With vdW-DF2, we obtain for Ga₃Al₃Sb₂PAs₃ (space group Cm) a formation energy referenced to the R3m phases of GaAlPAs and GaAlSbAs of 3.964 meV per atom.